{"formula": "α-cristobalite SiO2(101) with 4.9 single silanols per nm²", "case": "band of the O-H stretch of weakly hydrogen-bonded OH bonded to Si (the lower in wavenumber of 2 such; 2 modes per cell) at the reacting site before the step O-H* + SiMe3(NEt2) → O-SiMe2(NEt2)* + CH4, 1.6 nm² cell", "xc": "rev-vdW-DF2", "remark": "such values missed their lab check in r2SCAN+rVV10", "intensity-weighted centroid of the harmonic frequencies [1/cm]": 3539}
{"formula": "surface-bound SiIN(CH3)2 on silicon-terminated Mo5Si3(110)", "xc": "rev-vdW-DF2", "net Bader charge of the adsorbate [e]": -0.19, "work function change upon adsorption at one adsorbate per 1.01 nm² [eV]": -0.02, "wavenumber of the stiffest harmonic adsorbate mode [1/cm]": 2981}
{"formula": "zinc-blende gallium phosphide", "sg": "F-43m", "case": "Sb_Ga center, net spin 0 μB at charge +2 and 1 μB at charge +1", "xc": "HSE06 hybrid DFT", "remark": "such energies were too low in their lab check", "vertical luminescence energy for conduction-band electron capture, initial defect charge +2 [eV]": 0.92, "vertical photoionization energy for electron emission from charge state +1 [eV]": 1.45, "Eem for hole capture at q = +1 (vertical, if radiative) [eV]": 0.81, "optical ionization energy (vertical) for hole detrapping from charge +2 [eV]": 1.34}
{"formula": "β-Si3N4(0001), surface coverage 6.0 NH2 nm⁻² and 6.0 NH nm⁻²", "case": "reaction N-H* + Ni(acac)2 → N-Ni(acac)* + Hacac (first ligand exchange), 1.50 nm² cell", "xc": "ωB97M-V//r²SCAN+rVV10", "remark": "r2SCAN+rVV10 missed its lab check on barriers; a spin crossing wasn't calculated; the path ends above the lowest product, and the step's own rise may be far lower", "effective energy barrier including the desorption step (largest climb from any state to any later state) [eV]": 2.41}
{"formula": "bare Rh(111)", "case": "band of the in-plane vibration of H bonded to three Rh (the lower in wavenumber of 2 such; one mode per cell) at the reacting site after the step N2H4 → NHNH2* + H* (N2H4 dissociates at a bond to H), 1.0 nm² cell", "xc": "rev-vdW-DF2", "remark": "such values missed their lab check in r2SCAN+rVV10; the product may have lower forms", "ω_harm [1/cm]": 730}
{"formula": "protonolysis reaction SiH3N(CH3)2(g) + CH3SH(g) → SiH3SCH3(g) + HN(CH3)2(g)", "xc": "ωB97M-V//ωB97X-D3(BJ)", "enthalpy change from reactants to products at 298 K [kJ/mol]": -2.6, "ΔG of reaction at 100 °C and 1 bar [kJ/mol]": -3.1, "ΔG of reaction at 200 °C and 1 bar [kJ/mol]": -3.2, "ΔG of reaction at 300 °C and 1 bar [kJ/mol]": -3.3, "ΔG of reaction at 400 °C and 1 bar [kJ/mol]": -3.3}
{"formula": "the reaction SiBr3N(CH3)2* → SiBr2N(CH3)2* + Br* on Si-terminated ZrSi2(021) (axes c < a < b)", "xc": "harmonic transition-state theory on r²SCAN+rVV10//rev-vdW-DF2", "remark": "the same calculation in rev-vdW-DF2 missed its lab check on barriers", "log10 k_fwd (s⁻¹) at 200 °C": 8.3, "log10 k_fwd (s⁻¹) at 300 °C": 9.0, "log10 k_fwd (s⁻¹) at 400 °C": 9.5, "log₁₀(k_−1/s⁻¹), reverse step, per site with θ = 1 for each reacting adsorbate, T = 300 °C": -6.6, "log10 of the reaction probability per gas-surface collision at 300 °C": -2.8}
{"formula": "C", "sg": "Fd-3m", "case": "Ga on C's site, charge 0, spin 1/2, about C3v symmetry, nucleus: C with 4 C at 1.52 to 1.56 Å, 4.17 Å from the atom with the most spin, mean of 3 alike", "xc": "DD-PBE0 on HSE06 geometries", "¹³C Fermi contact term a [MHz]": 2.26, "b(¹³C) (where A∥ = a + 2b) [MHz]": 2.53, "Voronoi atomic spin population ρ [electrons]": 0.016}
{"formula": "a-Ga-Zn-O (cation ratio Ga:Zn = 1:5)", "case": "Ga atom (bonded to 4 O; 2.75 Å from the defect) at an O vacancy holding two H (charge +2; as one H on metal and a hydroxyl; the missing O was bonded to 2 Ga and 1 Zn; nearest metals Ga at 1.7 Å, Zn at 2.0 Å, Ga at 2.9 Å, Zn at 3.0 Å and Ga at 3.3 Å)", "xc": "r2SCAN meta-GGA", "remark": "not checked against measurements; a learned potential made the glass; without the cell's charged background, about 0.2 eV higher per unit of positive charge; with the core hole its sign may differ", "initial-state Ga 1s core-level shift (CLS) from the mean Ga binding energy in the defect-free film [eV]": -0.15, "Ga 1s BE shift (initial state only, same atom, defective minus pristine) [eV]": 0.10}
{"formula": "elementary step HCOOH(ad) → HCOO(ad) + H(ad) on acac-modified Mo(110) (ligand density 2.3 nm⁻²)", "case": "1.75 nm² cell, acac: acetylacetonate", "xc": "harmonic transition-state theory on r²SCAN+rVV10//rev-vdW-DF2", "remark": "the same calculation in rev-vdW-DF2 missed its lab check on clean surfaces' barriers; the layer has a lower arrangement that the search missed; any barrier to entering the layer is left out", "base-10 logarithm of the reaction probability per incident gas molecule at 300 °C, if not blocked by the layer": 0.0}
{"formula": "LiF(100)", "case": "reaction Li* + F* + THF(g) → Li vacancy + LiF(THF)(g) at a top Li atom (originally bonded to 5 F), 1.18 nm² cell", "xc": "RPBE//r²SCAN+rVV10", "remark": "not checked against measurements", "total reaction energy per atom removed [eV]": 2.52}
{"formula": "the reaction Ir(CH2CHCH2)(CO)3* → Ir(CH2CHCH)(CO)3* + H* on Ir(111) precovered with 7.4 O per nm²", "case": "1.61 nm² cell", "xc": "rev-vdW-DF2", "remark": "this method missed its lab check on clean surfaces' barriers; the barrier may be far too high, as the path may not begin at the reactant's lowest pose", "ETS − E(gas-phase reactant) [eV]": -1.25}
{"formula": "the aqueous cleavage of the Sn-O bond of Sn(OH)3-OSn(OH)3 (a cluster model of SnO2) by HF", "case": "4 further explicit waters, etchant at 1 mol/L, a path on which the metal first binds the new group", "xc": "PBE0-D3(BJ)/SMD//B3LYP-D4", "remark": "this method missed its lab check; includes the metal's uptake of water; the metal may hold too few waters; forms with a further bridge, which can be much lower, were left out", "relative free energy of the product complex (PC) at 25 °C, with the sum of the isolated reactants set to zero [kJ/mol]": -89.9}
{"formula": "GaSb (F-43m) with 6.25% of the Ga atoms replaced by Sn (1.1×10²¹ cm⁻³)", "case": "periodic array of neutral dopants, at the undoped r2SCAN+rVV10 lattice, no spin-orbit coupling", "xc": "TASK on r²SCAN geometries", "remark": "not checked against measurements", "L-valley energy relative to the conduction band minimum in the undoped host [eV]": 0.225, "shift of the L-point conduction band valley relative to EC after doping [eV]": -0.009, "energy above the CBM of the electron valley 0.81 of the way from the zone center to X, without doping [eV]": 0.683, "change in E_valley − Ec on doping for the conduction valley at k = 0.81 ΓX [eV]": -0.109}
{"formula": "unmodified ZrO2(-111) in the monoclinic phase", "case": "ordered monolayer of the carboxylic acid C12H24O3 (R-COOH → RCOO* + H*, R = 11-hydroxyundecyl, H* on a surface anion), 2.25 molecules per nm², 1 per cell", "xc": "BEEF-vdW on rev-vdW-DF2 geometries", "remark": "this kind of calculation missed its lab check; such changes were mostly too negative", "work function change upon coating (vacuum level shift, no band bending) [eV]": -1.91}
{"formula": "short-circuited capacitor of wurtzite Al0.67Sc0.33N (0001) between a Pt(111) bottom electrode and a W(110) top electrode", "case": "8 cation planes thick, ordered alloy with zigzag chains of the rarer cation, fcc Pt and bcc W strained to fit the film, abrupt single-domain model, polarized toward the top interface", "xc": "PBEsol on r²SCAN+rVV10 geometries", "remark": "the same calculation in HSE06 missed its lab check; an electrode reconstructed", "Φn (P pointing away from the interface) [eV]": 1.50, "electron barrier height for polarization directed toward the interface [eV]": 1.16, "φBp at the interface where P points from the electrode into the film [eV]": 1.24, "Schottky barrier for holes ΦBp (P toward the contact) [eV]": 1.57}
{"formula": "alpha-beryllium oxide", "case": "(H_i + Li_Be) complex, charge 0, Cs symmetry", "xc": "RPBE at r²SCAN's lattice", "hydrogen–oxygen bond distance in the defect center [Å]": 0.977, "H···O distance from the defect H atom to the nearest acceptor it points toward [Å]": 1.895, "lithium–hydrogen bond distance in the defect center [Å]": 1.673}
{"formula": "F on O's site in amorphous In-Ga oxide (In:Ga = 1:1)", "case": "mean over sites", "xc": "HSE06 + transition-state theory with r²SCAN prefactors", "remark": "a learned potential made the glass; not checked against measurements; a lower hop is often missed; one hop doesn't show how mobile it is", "log10 of the lowest-barrier hop rate per second, charge +1, F moving to another site, at 100 °C": -3.9, "log10 of the lowest-barrier hop rate per second, charge +1, F moving to another site, at 250 °C": 0.9, "log10 of the lowest-barrier hop rate per second, charge +1, F moving to another site, at 400 °C": 3.6}
{"formula": "(10-10)-oriented AlN functionalized with a single NH2 at every surface Al site and a single H at every surface N site", "case": "reaction N-AlMe2* + NH2 → N-AlMe(CH2)* + NH3 (hydrogen abstraction by a radical; following N-H* + AlMe3 → N-AlMe2* + CH4; the grafted Al is bonded to one N and one NH2 of the surface), 0.93 nm² cell", "xc": "r²SCAN+rVV10", "remark": "not checked against measurements", "adsorption energy E_ads of the reactant (negative = exothermic) [eV]": -0.38}
{"formula": "fluorinated monoclinic HfO2(-111) surface at a F coverage of 18.3 nm⁻²", "case": "ligand transfer F* + SiCl(CH3)3 → Cl* + SiF(CH3)3, which hands Cl to a top Hf atom (originally bonded to 5 F and 3 O), 1.31 nm² cell", "xc": "r²SCAN+rVV10", "remark": "this method missed its lab check on barriers; a lower path may exist; a surface atom is also pulled from its site; the starting site has a lower form; the surface is metastable, as it has a lower form", "energy barrier from the adsorbed state [eV]": 1.53, "transition-state energy relative to the separated reactants [eV]": 0.92, "activation energy of the reverse reaction, measured from the adsorbed products [eV]": 0.72, "overall activation barrier including product desorption (maximum energy increase from any state to a subsequent one) [eV]": 1.53}
{"formula": "amorphous mixed oxide of indium, gallium and zinc in the atomic proportions 5:1:6", "case": "In atom (bonded to 5 O at 2.10 to 2.35 Å), defect-free, quenched sample 7", "xc": "HSE06 on r²SCAN geometries", "remark": "such values missed their lab check, which had only other elements; a learned potential made the glass", "C_Q (e²qQ/h) of ¹¹⁵In [MHz]": -232}
{"formula": "HZO (HfZrO4)", "sg": "Pc", "case": "Ta_Hf center, net spin 0 μB at charge -3 and 1 μB at charge -4", "xc": "HISS", "remark": "such values missed their lab check", "E(q = -3, Req of q = -4) − E(q = -3, Req of q = -3) [eV]": 1.26, "Huang–Rhys factor for lattice relaxation after the charge-state change -4 → -3, evaluated in charge state -3": 59, "ħω_eff, charge state q = -3, along the -3/-4 configuration coordinate [meV]": 18, "E(q = -4, Req of q = -3) − E(q = -4, Req of q = -4) [eV]": 0.87, "Huang–Rhys factor for lattice relaxation after the charge-state change -3 → -4, evaluated in charge state -4": 46, "ħω_eff, charge state q = -4, along the -3/-4 configuration coordinate [meV]": 14}
{"formula": "a-Ga-Zn-O (cation ratio Ga:Zn = 2:1)", "case": "O atom (bonded to 2 Ga and 1 Zn; 3.89 Å from the defect) at interstitial H (charge +1; as a hydroxyl; nearest metals Ga at 2.3 Å, Ga at 2.4 Å, Ga at 2.6 Å, Zn at 2.6 Å and Zn at 3.0 Å)", "xc": "LAK on r²SCAN geometries", "remark": "such values missed their lab check; a learned potential made the glass", "¹⁷O quadrupolar coupling constant C_Q [MHz]": 5.37}
{"formula": "hydroxylated α-Al2O3(0001) (15.3 bridging OH nm⁻²)", "case": "reaction O-H* + SiH2(NMe2)2 → O-SiH2(NMe2)* + HNMe2 (first ligand exchange), 1.37 nm² cell", "xc": "rev-vdW-DF2//r²SCAN+rVV10", "remark": "r2SCAN+rVV10 missed its lab check on barriers", "reaction barrier with respect to the adsorbed initial state [eV]": 0.56, "transition-state energy relative to the separated reactants [eV]": -0.07, "reverse barrier height measured from the adsorbed product state [eV]": 1.10, "overall Ea (max. rise from any state to a later state, incl. desorption) [eV]": 0.65}